Computed values

compound & method & remark & out-of-plane static dielectric constant of the film \\
\hline
tetragonal LaOF(001)/tetragonal Mo$_2$N(001) interface & r2SCAN+rVV10 & this method missed its lab check & 10.7 \\
cubic Y$_2$O$_3$(110)/α-W(110) interface & r2SCAN+rVV10 & this method missed its lab check & 12.5 \\
P63mc BeO(10-10) on Fm-3m Pt(100) & r2SCAN+rVV10 & this method missed its lab check & 6.70 \\
I41/amd HfSiO4(110) on Fm-3m NbN(100) & r2SCAN+rVV10 & this method missed its lab check & 11.4 \\